DFT results

Formula & System & Theory & Remark & Result \\
\hline
aqueous cleavage of the Si-Si bond of Si(BH3⁻)(SiH3)(OH)-SiH3 (a cluster model of silicon with boron) by F⁻ & direct mechanism with no adduct intermediate, 3 additional explicit waters, etchant concentration 1 mol/L & ωB97M-V/SMD//B3LYP-D4 & this method missed its lab check; continuum solvation is poor at so high a charge & Gibbs energy of the reactant complex relative to the separated reactants (25 °C) 24.2 kJ/mol; Gibbs energy of the first transition state relative to the separated reactants (Si-F forms and Si-Si breaks, 25 °C) 78.4 kJ/mol; Gibbs energy of the intermediate relative to the separated reactants (with the bond broken and a new group on the center, 25 °C) 48.7 kJ/mol; Gibbs energy of the second transition state relative to the separated reactants (H transfer, 25 °C) 59.8 kJ/mol; Gibbs energy of the product complex relative to the separated reactants (25 °C) -41.4 kJ/mol \\
a-SiCN:H with 39 at.% H (modeled as Si36N22C28H54) & reaction Si-N + H2S → Si-SH + H-N of one molecule with one Si-N bond, one reaction site selected for a low transition state, bond length 1.71 Å, 4 N on the attacked Si, 1 H and 2 Si on the leaving N, angles to that bond at N of 112° and 127° & transition-state theory on r2SCAN+rVV10 & not checked against measurements; the glass is a bond-switching model; rough, as the saddle's unstable mode wasn't resolved; the attacked bond doesn't fully break; a higher saddle may lie on the way; the product is barely a minimum; no tunnelling or back reaction & log10 of the prefactor in s⁻¹ (including the zero-point term, 25 °C) 9.9; log10 of the rate constant in s⁻¹ (once the molecule is beside the bond, 400 °C) 6.5; log10 of the rate per bond in s⁻¹ (in equilibrium with the gas at 1 bar, 400 °C) 2.3; log10 of the prefactor in s⁻¹ (including the zero-point term, 400 °C) 10.6; log10 of the rate constant in s⁻¹ (once the molecule is beside the bond, 900 °C) 8.4; log10 of the rate per bond in s⁻¹ (in equilibrium with the gas at 1 bar, 900 °C) 3.4 \\